DFT results

Formula  Case  Functional  Remark  Result
(2×2) phase of fcc-site O on Ir(111) at 1/4 ML coverage  S atom (bonded to H and C, and to Ir of the surface) of intact adsorbed EtSH, coverage 0.98 per nm²  RPBE ΔSCF on r2SCAN+rVV10 geometries  its lab check passed, but had no case like this  Fermi-referenced S 2p3/2 XPS binding energy calibrated to a single measured peak 163.52 eV
bare Ru(0001) slab  S atom (bonded to 3 Ru of the surface) of adsorbed atomic S, coverage 0.99 per nm²  r2SCAN ΔSCF on r2SCAN+rVV10 geometries  -  Fermi-referenced S 2p3/2 XPS binding energy calibrated to a single measured peak 161.50 eV
low-cristobalite SiO2 (101) facet terminated by single silanols at 4.9/nm²  S atom (in Br2HHfS; bonded to H and Hf; accepting an H bond from O) of the adsorbed product of the step O-HfBr3* + H2S → O-HfBr2(SH)* + HBr (earlier: HfBr4 binds at O-H and loses Br as HBr), coverage 0.61 per nm²  r2SCAN ΔSCF on r2SCAN+rVV10 geometries  its lab check passed, but had no case like this; the product may have lower forms  sulfur 2p3/2 ionisation energy referred to the adsorbate-free surface's vacuum level after calibration against a single measured line 167.92 eV
bare Cu(111) slab  S atom (bonded to 3 O and C) of intact adsorbed MeSO3H, coverage 1.14 per nm²  RPBE ΔSCF on r2SCAN+rVV10 geometries  its lab check passed, but had no case like this  Fermi-referenced S 2p3/2 XPS binding energy calibrated to a single measured peak 168.34 eV
amorphous Al2O3 bearing 7.2 OH groups per square nanometer  S atom (bonded to H and C, and to Al of the surface) of intact adsorbed MeSH, coverage 0.90 per nm²  PBEsol ΔSCF on r2SCAN+rVV10 geometries  its lab check passed, but had no case like this; one small patch, and a learned potential made the glass; the surface is metastable, as it has a lower form  sulfur 2p3/2 ionisation energy referred to the adsorbate-free surface's vacuum level after calibration against a single measured line 169.57 eV
hydroxylated (-111) surface of monoclinic HfO2 with 2.3 terminal and 2.3 bridging OH groups per nm²  S atom (bonded to H and C, and to Hf of the surface; donating an H bond to O) of intact adsorbed HexSH, coverage 0.76 per nm²  PBEsol ΔSCF on r2SCAN+rVV10 geometries  its lab check passed, but had no case like this  sulfur 2p3/2 ionisation energy referred to the adsorbate-free surface's vacuum level after calibration against a single measured line 168.25 eV
bare Mo(110)  S atom (bonded to 2 C, and to Mo of the surface) of intact adsorbed thiophene, coverage 0.89 per nm²  RPBE ΔSCF on r2SCAN+rVV10 geometries  its lab check passed, but had no case like this; at best metastable, as a reacted form is lower  Fermi-referenced S 2p3/2 XPS binding energy calibrated to a single measured peak 163.21 eV
bare W(110)  S atom (bonded to 4 W of the surface) of reacted H2S (split into S (on W) and 2 × H (on W)), coverage 0.88 per nm²  RPBE ΔSCF on r2SCAN+rVV10 geometries  its lab check passed, but had no case like this; other products may be lower  Fermi-referenced S 2p3/2 XPS binding energy calibrated to a single measured peak 161.94 eV
p(2×2) asymmetric-dimer reconstruction of clean Si(100)  S atom (in OS; bonded to O, and to Si of the surface) of reacted SOCl2 (split into OS (on Si) and 2 × Cl (on Si)), coverage 0.85 per nm²  HSE06 ΔSCF on r2SCAN+rVV10 geometries  its lab check passed, but had no case like this; other products may be lower; less sure, as electrons probably drifted into a level that the hole pulls down  sulfur 2p3/2 ionisation energy referred to the adsorbate-free surface's vacuum level after calibration against a single measured line 167.83 eV
clean RuAl(110)  S atom (bonded to 2 C, and to Ru and Al of the surface) of intact adsorbed thiophene, coverage 1.00 per nm²  PBEsol ΔSCF on r2SCAN+rVV10 geometries  its lab check passed, but had no case like this; at best metastable, as a reacted form is lower  Fermi-referenced S 2p3/2 XPS binding energy calibrated to a single measured peak 163.19 eV
clean CoSi2(111) surface with Si–Co–Si trilayer termination  S atom (bonded to H and C, and to Co of the surface) of intact adsorbed BuSH, coverage 0.91 per nm²  RPBE ΔSCF on r2SCAN+rVV10 geometries  its lab check passed, but had no case like this  Fermi-referenced S 2p3/2 XPS binding energy calibrated to a single measured peak 163.53 eV